Computed values

PBEsol run on MoTe₄Br, neutral missing Te atom (v_Te) (site 1 of 4) in a sheet, 36 atoms per supercell finished: electron affinity = 4.29 eV
HSE06@PBE run on Sn₂BiNbO₆ (tin bismuth niobium oxide) in R3, #146, freestanding sheet, 2-layer (remark: doubtful) finished: electron affinity = 2.63 eV
r²SCAN run on perovskite BaZrS₃, (100) slab, t_film = 7.1 Å finished: electron affinity = 4.22 eV
LDA run on B₃AlP₂As₂ in Cm, #8, (010) slab, t_film = 8.5 Å finished: electron affinity = 4.87 eV
RPBE run on CdHgS2 in P3m1, (11-20) surface, 6.3 Å film finished: electron affinity = 4.22 eV
HSE06@PBE run on CaF2 in Pnma, (010) surface, 3.6 Å film finished: electron affinity = 1.31 eV
LDA run on SnGeS2, sheet finished: electron affinity = 4.04 eV
SCAN run on SiO₂, (010) slab, about 9 Å thick, with selenium in place of the outermost oxygen finished: electron affinity = 4.93 eV
LDA run on AlTaO₄ (aluminum tantalum oxide), (001) slab, about 10 Å thick, with tellurium in place of the outermost oxygen finished: electron affinity = 4.58 eV
PBE run on wolframite-type ScTaO₄ in P2/c, #13, (001) slab, t_film = 5.1 Å finished: electron affinity = 3.87 eV
PBE run on CdZnO2 in R3m, (11-20) surface, 3.4 Å film finished: electron affinity = 4.01 eV
PBEsol run on Li₂TaNbO₆ (lithium tantalum niobium oxide) in Amm2, #38, (010) slab, t_film = 9.8 Å finished: electron affinity = 4.50 eV
HSE06@PBE run on ZnSnBr6 in R3, sheet, 3 layers (remark: doubtful) finished: electron affinity = 4.97 eV
r²SCAN run on GaAlO₃ (gallium aluminum oxide), (0001) slab, ≈9-Å-thick layer finished: electron affinity = 2.72 eV
HSE06@PBE run on LiGaS₂ (lithium gallium sulfide) in R3m, #160, (11-20) slab, t_film = 7.2 Å finished: electron affinity = 3.09 eV
PW91 run on InGaAsSb in R3m, (11-20) surface, 4.4 Å film finished: electron affinity = 3.82 eV
HSE06 run on tetradymite-type Sb₂SeTe₂ in R-3m, #166, freestanding sheet, 3-layer finished: electron affinity = 4.37 eV
LDA run on GeSb2Te4 in R3m, sheet, 1 layer (remark: doubtful) finished: electron affinity = 4.48 eV
HSE06@PBE run on zinc-blende GaAs in F-43m, #216, (110) slab, t_film = 10.2 Å finished: electron affinity = 3.88 eV [experiment: electron affinity 4.07 eV (single crystal, (110) face, photoelectric threshold minus gap)]
PBE run on CrNbO₄ (chromium niobium oxide) in I4₁md, #109, (110) slab, t_film = 9.4 Å finished: electron affinity = 5.21 eV
vdW-DF2 run on Cs₂SiF₆ in Fm-3m, #225, (110) slab, t_film = 12.5 Å finished: electron affinity = 1.47 eV
HSE03 run on SnGeSeTe in R3m, #160, (11-20) slab, t_film = 4.2 Å finished: electron affinity = 3.75 eV
r²SCAN run on Be₃CdS₃Se in R3m, #160, (11-20) slab, t_film = 5.4 Å finished: electron affinity = 3.75 eV
r²SCAN run on wurtzite AlAs in P63mc, (11-20) surface, 8.1 Å film finished: electron affinity = 3.75 eV [experiment: AlAs (zincblende, F-43m): electron affinity 3.5 eV (298 K)]
HSE06 run on CdHgSTe in R3m, #160, (11-20) slab, t_film = 4.4 Å finished: electron affinity = 3.54 eV
revPBE+D3(BJ) run on Ga₃PAs₂ in Imm2, #44, (100) slab, t_film = 7.9 Å finished: electron affinity = 3.90 eV
AM05 run on orthorhombic MgSiN2 in Pna21, (100) surface, 13.2 Å film finished: electron affinity = 2.23 eV
r²SCAN run on BaFe₂P₂O₈ in P-1, #2, (100) slab, t_film = 8.1 Å finished: electron affinity = 3.67 eV
r²SCAN run on LaTaO4 in C2/c, (010) surface, 5.7 Å film finished: electron affinity = 2.46 eV
PBE0@PBE run on CdI2-type HfS₂, freestanding sheet, number of layers: 1 finished: electron affinity = 4.44 eV
HSE06 run on WMo₂S₆ (tungsten molybdenum sulfide), neutral W-on-Mo antisite (W_Mo) in a sheet, 36 atoms per supercell finished: electron affinity = 3.93 eV
LDA run on SnGeSSe in P2₁/m, #11, freestanding sheet, number of layers: 1 finished: electron affinity = 4.08 eV